Simulation summary

According to r²SCAN, trigonal Mg2ZnSb2 (P3m1) has a total magnetic moment per atom of 0.0 μB per atom.
According to HSE, cubic K2HgTe (Fm-3m) has a calculated min. direct gap of 2.38 eV.